First-principles data

* Si: the Si(001) surface with 1 Ge, 1 P and 3 H added, structure 824159: PBEsol energy from the start -2.59 eV